Calculated properties

Calculations on the surface reaction SiF3CH3(a) → CH3(a) + SiF3(a) over Ni-terminated Ni2Si(100) (δ phase, axes b < a < c) with rev-vdW-DF2 (remark: this method missed its lab check) yield an activation energy from the adsorbed reactant of 0.70 eV and a saddle-point energy with respect to the gaseous reactant of 0.27 eV.

Calculations on AlH(CH3)2* → Al(CH3)2* + H* on Al/Ni-terminated NiAl(110) with optB88-vdW//rev-vdW-DF2 (remark: the same calculation in rev-vdW-DF2 missed its lab check) yield an activation energy from the adsorbed reactant of 0.08 eV and a saddle-point energy with respect to the gaseous reactant of -1.64 eV.

With HSE06-D3(BJ)//r2SCAN+rVV10, we obtain for the reaction Br* + H* → HBr(g) (recombinative desorption) at the two atoms of one dimer (Ge-Br and Ge-H) on otherwise clean germanium (001)-(2×1) surface (2.56 nm² simulation cell) (remark: not checked against measurements) an energy change of reaction, final state = separated products of 2.10 eV.

With rev-vdW-DF2, we obtain for C in place of one Si atom 2.8 Å below the Si/Ti-terminated C54-TiSi2(131) surface (axes a < b < c, C relaxes off the site) a vertical position of C above the clean surface's outermost atoms of -3.23 angstrom, a distance of C from the ideal lattice position of 1.75 angstrom, a minimum C–Si interatomic distance of 1.92 angstrom, a minimum C–Ti interatomic distance of 2.36 angstrom, a Bader charge on C of -2.32 e and a maximum host-atom displacement Δr_max of 0.30 angstrom.

Calculations on the reaction InCp → C5H4In* + H* (by C-H scission; InCp = (cyclopentadienyl)indium) on clean molybdenum (110) surface (1.12 nm² periodic slab model) with RPBE//r2SCAN+rVV10 (remark: r2SCAN+rVV10 missed its lab check on barriers; a higher saddle may lie on the way) yield a ΔE‡ relative to the separated reactants of -0.47 eV.

Calculations on the dissociation of SiOC(CH3)(CHC(CH3)(O))* into acac* and Si* on Ir(111) (acac: acetylacetonate) with rev-vdW-DF2 (remark: this method missed its lab check) yield an activation energy from the adsorbed reactant of 0.60 eV.

With harmonic transition-state theory on optB88-vdW//rev-vdW-DF2, we obtain for the reaction CHCO* → CHC* + O* on Cu(111) (remark: the same calculation in rev-vdW-DF2 missed its lab check on barriers) a log10(k_1/s⁻¹), forward step, T = 200 °C of -12.4, a log10(k_1/s⁻¹), forward step, T = 300 °C of -8.2, a log10(k_1/s⁻¹), forward step, T = 400 °C of -5.2 and a log10 of the reverse rate constant in s⁻¹ at 300 °C, per site at unit coverages of 1.5.

With RPBE on rescaled rev-vdW-DF2 geometries, we obtain for Ge in place of one Ni atom 0.5 Å below the Ni/Si-terminated NiSi(111) surface (axes b < a < c) (remark: the same calculation in rev-vdW-DF2 missed its lab check on pure metals; a host atom moved far off its site) an E_sub (Ge from Ge(s), Ni to FM Ni(s)) of 0.82 eV and an E_segr from a like site at 4.0 Å depth to this site (negative if exothermic) of -2.05 eV.

With LAK with a full core hole on r2SCAN geometries, we obtain for an O atom (neighbours Ga at 1.87 Å (which has 5 O), Ga at 1.89 Å (5 O), Ga at 1.89 Å (4 O); 2.71 Å from the defect) at an O vacancy (charge +2; the missing O was bonded to 3 Ga; nearest metals Ga at 1.9 Å, Ga at 2.1 Å, Ga at 2.3 Å, Ga at 3.0 Å and Ga at 3.1 Å) in amorphous Ga2O3 (remark: such values missed their lab check; a learned potential made the glass; includes a lasting rearrangement of the glass) a shift in the O K-edge absorption threshold with respect to the same atom without the defect of -0.32 eV and a change in oxygen K-edge X-ray absorption centroid energy from that of the same atom without the defect of 0.13 eV.

With DD-RSH-CAM, we obtain for a Pb_Hf center in polar orthorhombic hafnia [#29] (remark: this charge state isn't settled) a closest lead–oxygen distance, charge state +2 of 2.05 angstrom, an off-centre displacement of the Pb atom at charge +2 of 0.15 angstrom, a closest lead–oxygen distance, charge state 0 of 2.06 angstrom, an off-centre displacement of the Pb atom at charge 0 of 0.05 angstrom, a closest lead–oxygen distance, charge state -2 of 2.23 angstrom and an off-centre displacement of the Pb atom at charge -2 of 0.13 angstrom.

Calculations on C2H5 dissociation into CH3 and CH2 on the Si-terminated (011) surface of IrSi (lattice axes b < a < c) with harmonic transition-state theory on r2SCAN+rVV10//rev-vdW-DF2 (remark: the same calculation in rev-vdW-DF2 missed its lab check on barriers) yield a log10(k_1/s⁻¹), forward step, T = 200 °C of -8.2, a log10(k_1/s⁻¹), forward step, T = 300 °C of -4.5, a log10(k_1/s⁻¹), forward step, T = 400 °C of -2.0 and a log10 of the reverse rate constant in s⁻¹ at 300 °C, per site at unit coverages of -5.6.

Calculations on the band of the Si-Cl stretch of Cl bonded to Si (mixed with the motion of the slab's own bonds; one mode per cell) at the reacting site after the step SiH3Cl(g) → SiH3* + Cl* (at two bonded surface atoms (bare Si and bare Si)) on otherwise hydrogen-terminated Si(110) surface (slab model with a cell area of 1.3 nm²) with DFT (PBEsol) (remark: the product may have lower forms) yield a mean internuclear distance r of the bonds taking part in the stretch of 2.096 angstrom.

With transition-state theory on rev-vdW-DF2//r2SCAN+rVV10 (no better than guessing on published processes), we obtain for the initial uptake of dicarbonyl(cyclopentadienyl)cobalt after the inhibitor acetylacetone (enol) (100 Pa; a full layer wherever it stays) on Ru(0001) (bare) versus SiOCH, represented by methylated amorphous SiO2 with 2.8 Si–CH3 and 1.4 OH per nm² (precursor partial pressure 10 Pa) (remark: this method missed its lab check on sticking probabilities; first steps on ideal surfaces, not a film's selectivity; one patch of a glass that a learned potential made; the slab may have a lower form; this approach missed its lab check on selectivity; uptake on Ru(0001) may be too high) a log10 of the relative uptake rate on Ru(0001) versus SiOCH at 150 °C of 8.0, a log10 of the relative uptake rate on Ru(0001) versus SiOCH at 250 °C of 6.3 and a log10 of the relative uptake rate on Ru(0001) versus SiOCH at 350 °C of 5.2.

With DFT (PBEsol), we obtain for niobium nitride (NbN) [#225] (stretched along [111], otherwise unconstrained) (remark: in r2SCAN the structure is unstable, or nearly so, even before it's strained) a true stress at 42.5% tensile strain of 97.5 GPa, a true stress at 45% tensile strain of 100.0 GPa, a true stress at 47.5% tensile strain of 101.5 GPa, a true stress at 50% tensile strain of 102.2 GPa, a true stress at 52.5% tensile strain of 102.3 GPa and a true stress at 55% tensile strain of 101.8 GPa.

With r2SCAN meta-GGA, we obtain for an O vacancy holding one H (charge +1) in amorphous In-Ga-Zn oxide (In:Ga:Zn = 3:1:1) (remark: not checked against measurements; a learned potential made the glass; without the cell's charged background, about 0.2 eV higher per unit of positive charge; with the core hole its sign may differ; some sites include a lasting rearrangement of the glass) a ΔBE(O 1s) (initial state, with defect minus without for the same atoms, mean over O at r ≤ 4 Å from the defect, 12-site average) of 0.11 eV, an initial-state O 1s core-level shift (CLS) in binding energy, averaged over O within a 4 Å radius of the defect versus the same atoms in the pristine host, lowest among 12 defect sites of -0.04 eV and an initial-state O 1s BE shift (avg. over O within 4 Å of the defect vs. same atoms without it, max. of 12 sites) of 0.20 eV.

With r2SCAN + transition-state theory with a kT/h prefactor, we obtain for an AsGaIn≡As• centre near the interface of Al2O3 on As-terminated In0.5Ga0.5As(001) (1.4 Å into the In0.5Ga0.5As from interface 2, the lower As-terminated (001) face of In0.5Ga0.5As against Al2O3, total charge 0, reaction: As-H → bare As + H on a nearby anion) (remark: one path at one site in one model; not checked against measurements) a lg(k_f/s⁻¹), ZPE-corrected, at 125 °C of 5.8 and a lg(k_f/s⁻¹), ZPE-corrected, at 400 °C of 9.0.